Computed values

We ran r2SCAN on r2SCAN+rVV10 geometries on a surface N atom (bonded to 2 H and Si, and to Hf of the adsorbate; 0.1 Å above the adsorbate-free surface's top heavy atom; one of 3 alike) beside the adsorbed product of the step N-HfCl2(NH2)* + NH3 → N-HfCl(NH2)2* + HCl (earlier: HfCl4 binds at N-H and loses Cl as HCl, then NH3 replaces the grafted group's Cl with NH2, releasing HCl) on β-Si3N4(0001) with 6.0 NH2 and 6.0 NH per nm² (coverage 0.67 per nm²) (remark: the product may have lower forms) and found that its Bader charge of N (ground state) is -1.65 e, its Bader charge of N (with the core hole, counting its charge) is -1.45 e and its range of the initial-state N 1s shifts over the like atoms (highest less lowest) is 0.32 eV. When a defect pair of Ga-site Zn and H in an interstitial position in GaN (defect charge of 0) is calculated with DFT (r2SCAN), the Bader charge of N (one atom 1.9 Å from the defect's centre) is -1.45 e, the Bader charge of N (mean over 3 atoms 2.2 Å from the defect's centre) is -1.60 e, the Bader charge of Ga (mean over 3 atoms 3.0 Å from the defect's centre) is 1.62 e, the Bader charge of Ga (mean over 3 atoms 3.2 Å from the defect's centre) is 1.62 e, the Bader charge of Ga (mean over 3 atoms 3.5 Å from the defect's centre) is 1.60 e and the Bader charge of N (one atom 3.5 Å from the defect's centre) is -1.63 e. We ran r2SCAN on r2SCAN+rVV10 geometries on a surface N atom (bonded to 2 H and Si, and to Hf of the adsorbate; donating an H bond to N; 0.4 Å below the adsorbate-free surface's top heavy atom) beside the adsorbed product of the step N-H* + Hf(NEtMe)4 → N-Hf(NEtMe)3* + HNEtMe on (101) surface of α-cristobalite SiO$_{2}$ with NH$_{2}$ at a coverage of 4.9 nm⁻² (surface coverage 0.61 nm⁻²) (remark: one of several forms of this termination; the surface is metastable, as it has a lower form; the product may have lower forms) and found that its Bader charge of N (ground state) is -1.65 e and its Bader charge of N (with the core hole, counting its charge) is -1.44 e. When Al-site Ta in AlN (charge +2, atom: N with 1 Ta at 1.94 Å and 3 Al at 1.94 to 1.96 Å, 1.9 Å from the defect) is calculated with DFT (r2SCAN), the Bader charge of N (ground state) is -2.06 e and the change in the Bader charge of N (from the perfect crystal) is 0.34 e.